crystal, space group, theory, magnetization M [Bohr magnetons per atom]
FeAs, I4_1md, N12-SX, 0.99
BaSrNiVO6, F-43m, optB88-vdW, 0.10
Ag2Sb2MnTe6, C2/m, MS0, 0.35
VZrPt2S8, P3m1, optPBE-vdW, 0.09